r²SCAN+D3(BJ) run on trigonal PtSSe (space group P3m1) finished: V/N = 19.7 Å³ per atom
r²SCAN+rVV10 run on monoclinic AsCd2Sb3Si2 (space group C2) finished: V/N = 28.2 Å³ per atom
DD-RSH-CAM run on rock-salt CdS (space group Fm-3m), +1.5% uniaxial strain along [001] finished: calculated direct gap E_g,dir = 2.752 eV [measured: unstrained CdS (P63mc): band gap 2.42 eV (bulk)]
LDA run on tetragonal ILaO4Y2 (space group P4/mmm) finished: hole effective mass (harmonic mean over directions) = 1.440 m₀
rev-vdW-DF2 run on Ba2Cu (space group I4/mmm) finished: electronic density of states near the Fermi level (within about 0.2 eV) = 0.903 states/eV per atom, average Fermi velocity = 4.005 10⁵ m/s
GGA-PBEsol run on rhombohedral Cd2SnTe5Zn2 (space group R3m) finished: ΔE_f = -0.27 eV/atom
HSE run on tetragonal Co2GdGe2 (space group I4/mmm) (remark: not the ground state; doubtful: the cell isn't fully relaxed) finished: electronic density of states near the Fermi level (within about 0.2 eV) = 0.253 states/eV per atom, spin polarisation near the Fermi level = -0.80 %, highest spin moment of any atom = 7.046 μB
PET-OMAD-S (machine-learned potential) run on SrO (space group P63/mmc), started as wurtzite finished: incompressibility = 74 GPa [measured: SrO (phase not stated): bulk modulus 87.7 GPa (80 K, from single-crystal elastic constants)]